Computed values

Zn2 Zr3 [P4/mmm] by r²SCAN → mean imaginary part of the interband dielectric function from 800 to 2500 nm 37